Computed values

formula	symmetry	system	method	remark	energy of the lowest plasmon for the best-conducting or the mean polarisation [eV]
Nb3C	Pmmn	-	r2SCAN, for the best-conducting or the mean polarisation	above a zero of ε1 at 0.63 eV that is too damped to count	20.76
Fe5Ni4	I4/mmm, tetragonal	-	r2SCAN, for the best-conducting or the mean polarisation	-	12.00
Sc5SiSe5	Cm, monoclinic	-	r2SCAN, for the best-conducting or the mean polarisation	-	0.86
GeTe2	P-3m1	wavelength: 633, thickness: 10	r2SCAN, for the best-conducting or the mean polarisation	-	6.10
Nb2BC	Cmcm	-	r2SCAN, for the best-conducting or the mean polarisation	above a zero of ε1 at 1.30 eV that is too damped to count	22.61
Mg3Pd4Bi	Im-3m, cubic	-	r2SCAN, for the best-conducting or the mean polarisation	above a zero of ε1 at 7.15 eV that is too damped to count	11.64
MgHf4N5	I4/m, tetragonal	wavelength: 633, thickness: 10	PBEsol, for the best-conducting or the mean polarisation	-	2.82
Ba2InO4	I4/mmm, tetragonal	-	r2SCAN+rVV10, for the best-conducting or the mean polarisation	-	1.67
La2BiO2	I4/mmm, tetragonal	-	r2SCAN, for the best-conducting or the mean polarisation	-	2.02
Sc7Ga2Te2	Imm2, orthorhombic	-	r2SCAN+rVV10, for the best-conducting or the mean polarisation	above a zero of ε1 at 0.49 eV that is too damped to count	14.87
Ti3O4	I4/mmm, tetragonal	wavelength: 633, thickness: 10	r2SCAN, for the best-conducting or the mean polarisation	-	3.34
WMo2	Fmmm, orthorhombic	-	r2SCAN, for the best-conducting or the mean polarisation	above a zero of ε1 at 1.50 eV that is too damped to count	10.91
Pr5Si4	P41212, tetragonal	wavelength: 633, thickness: 10	PBEsol, for the best-conducting or the mean polarisation	above a zero of ε1 at 0.98 eV that is too damped to count	13.18
Lu2AsTe	R-3m, rhombohedral	wavelength: 633, thickness: 10	r2SCAN, for the best-conducting or the mean polarisation	above a zero of ε1 at 1.52 eV that is too damped to count	16.98
Sc2Cu2In	P4/mbm, tetragonal	-	r2SCAN, for the best-conducting or the mean polarisation	above a zero of ε1 at 2.03 eV that is too damped to count	13.80
Tb4Zn3Al	Im-3m, cubic	-	r2SCAN, for the best-conducting or the mean polarisation	above a zero of ε1 at 0.84 eV that is too damped to count	13.02
Pr3Rh7Pd2	R-3m, rhombohedral	-	r2SCAN, for the best-conducting or the mean polarisation	-	9.93
HoNiCu4	Cmmm, orthorhombic	-	r2SCAN, for the best-conducting or the mean polarisation	above a zero of ε1 at 7.92 eV that is too damped to count	12.95
NaIn2Ga	Pnma	-	r2SCAN+rVV10, for the best-conducting or the mean polarisation	-	11.44
MnVS3	P21/m, monoclinic	-	r2SCAN, for the best-conducting or the mean polarisation	above a zero of ε1 at 0.29 eV that is too damped to count	20.87
Fe3Ge	Fm-3m	-	r2SCAN, for the best-conducting or the mean polarisation	above a zero of ε1 at 1.29 eV that is too damped to count	21.23
HfPdCuIn	F-43m, cubic	-	r2SCAN+rVV10, for the best-conducting or the mean polarisation	above a zero of ε1 at 0.78 eV that is too damped to count	13.45
Fe5Al6	I4/mmm, tetragonal	-	r2SCAN, for the best-conducting or the mean polarisation	above a zero of ε1 at 0.91 eV that is too damped to count	19.58
Sc4SbS2	C2/m, monoclinic	-	r2SCAN+rVV10, for the best-conducting or the mean polarisation	above a zero of ε1 at 0.35 eV that is too damped to count	16.87